Calculated properties

Crystal, Symmetry, System, Method, Result
Rb2B12H12(1 1 0) surface, Fm-3, "outermost layer H (out of B2H3), subsurface 2 H, B, B2H2 (out of B2H3) and B2H", r2SCAN meta-GGA, surface energy 0.12 J m-2
Pd3Nb2Se8, Pbam, "Ti_Nb defect, at the defect's most favorable μ limit", r²SCAN with HSE06 band edges, formation energy for EF in the middle of the band gap 0.30 eV